Task: estimate the r2SCAN result for a (001)-oriented Cs2GaLi3O4 surface (Ibam) (remark: may be polar).
Answer: E_surf 1.48 J/m^2

Task: estimate the r2SCAN result for a (111)-oriented CaLiMgN3Si surface (C2/m).
Answer: E_surf 1.35 J/m^2

Q: What does r2SCAN give for a (010)-oriented CoCuLa3 surface (P-1) (another cut, no spin) (remark: perhaps lowered by a distortion)?
A: The E_surf is 0.77 J/m^2.

Task: estimate the r2SCAN result for the (001) surface of Ti4AlN2 (Cmcm).
Answer: E_surf 2.08 J/m^2

Task: estimate the r2SCAN result for a (100)-oriented ordered MgTe0.75Se0.25 surface (Pmn21).
Answer: E_surf 0.38 J/m^2

Task: estimate the r2SCAN result for a (110)-oriented BaCa2O7Ti2 surface (I4/mmm).
Answer: E_surf 1.08 J/m^2

Q: What does r2SCAN give for a (011)-oriented Br5LaTl2 surface (Pnma)?
A: The E_surf is 0.16 J/m^2.

Q: What does r2SCAN give for the (010) surface of Ag3F8 (P21/c)?
A: The E_surf is 0.35 J/m^2.

Q: What does r²SCAN+rVV10 give for a (310)-oriented HgSeTe2Zn2 surface (Cmc21)?
A: The E_surf is 0.36 J/m^2.

Q: What does r2SCAN give for a (10-17)-oriented CoFe6 surface (R-3m)?
A: The E_surf is 2.58 J/m^2.

Task: estimate the r²SCAN+rVV10 result for a (100)-oriented MgMnTe2 surface (P-4m2).
Answer: E_surf 0.50 J/m^2

Q: What does r2SCAN give for a (112)-oriented Cs2S3Ti surface (Cmcm)?
A: The E_surf is 0.22 J/m^2.